Simulation summary

Compound & Symmetry & System & Method & Remark & Result \\
\hline
CdSnS3 & R-3 & - & r2SCAN+SOC & - & calculated energy gap 1.02 eV \\
BaO4 & C2/c & - & DFT (PBEsol) & - & average volume per atom 13.7 Å³ per atom \\
Cd2HfSnO6 & R3 & - & BEEF-vdW & - & ΔH_f -2.02 eV atom⁻¹ \\
TiNbRu2 & P4/mmm & +1.2% shear strain between [100] and [001] & r2SCAN meta-GGA & - & lowest zone-center optical phonon frequency (negative if imaginary) 113.0 1/cm \\
Ni2Pt & P-3m1 & - & r2SCAN meta-GGA & - & magnetic moment 0.63 μ_B/atom \\
Ca2MgNSb & P4/mmm & - & DFT (PBEsol) & - & Voigt–Reuss–Hill shear modulus 55.62 GPa; Young's modulus (Voigt–Reuss–Hill average) 130.9 GPa; elastic stiffness coefficient c11 140.1 GPa; elastic stiffness coefficient c12 17.10 GPa; elastic stiffness coefficient c13 39.52 GPa; elastic stiffness coefficient c33 137.1 GPa \\
Co5Pt & Cmmm & - & SevenNet-0 (machine-learned potential) & - & lowest zone-center optical phonon frequency (negative if imaginary) 102.7 1/cm \\
Mg3ZnGe2O8 & R-3m & - & DFT (PBEsol) & - & average volume per atom 10.2 Å³ per atom \\
Ca4RuIr3Ga2Si2 & Fmm2 & - & DFT (PBEsol) & - & ΔH_f -0.67 eV atom⁻¹ \\
VIr & I4_1/amd & - & r2SCAN+rVV10 & - & density of states N(E) averaged over approximately E_F ± 0.2 eV 0.876 states/eV per atom; average v_F 3.285 10⁵ m/s \\
ZrFe4Pd & F-43m & - & rev-vdW-DF2 & - & average volume per atom 13.2 Å³ per atom \\
CuAl3N2S2 & P-4m2 & - & DFT (PBEsol) & without LO-TO splitting & maximum zone-center phonon frequency (no LO-TO splitting) 647 1/cm \\
InAlS2 & C2/c & - & DFT (PBEsol) & doubtful & average electronic part of the relative permittivity 9.778; zero-frequency electronic refractive index (directional average) 3.127 \\
Cs3KLi4O4 & P1 & - & DFT (PBEsol) & without LO-TO splitting & maximum zone-center phonon frequency (no LO-TO splitting) 813 1/cm \\
Sc5AlN6 & P2/m & - & HSE06 hybrid DFT & - & average volume per atom 10.8 Å³ per atom \\
NbVN2 & Pmm2 & 1 + 1 superlattice & HSEsol & - & elastic-constant Debye temperature T_D 928.3 K \\
Fe4PtNi & Cmmm & - & DFT (PBEsol) & - & K_0 191 GPa \\
NaAgO2 & C2/c & - & SevenNet-l3i5 (machine-learned potential) & without LO-TO splitting & maximum zone-center phonon frequency (no LO-TO splitting) 587 1/cm \\
Ga2TeS & R3m & at 2 GPa & rev-vdW-DF2 & - & average volume per atom 24.8 Å³ per atom \\
Cu2HgSnSe3Te & Cm & - & r2SCAN+D3(BJ)-ATM & - & ΔH_f -0.28 eV atom⁻¹ \\
fluorite-type PtAl2 & - & -2.4% uniaxial strain along [001] & MEAM (force field) & - & E_strained − E_unstrained -2.330 meV per atom; σ (uniaxial, tension positive) 1.179 GPa \\
tetragonal BaO2 & I4/mmm & -4.5% biaxial strain in the (110) plane, other dimensions held & HSE06 hybrid DFT & - & calculated energy gap 3.72 eV \\
LuScIn2 & P4/mmm & - & r2SCAN+SOC & - & average volume per atom 23.4 Å³ per atom \\
ZrTaTi2Si4 & Pm & - & HSE06 hybrid DFT & - & calculated energy gap 0.00 eV \\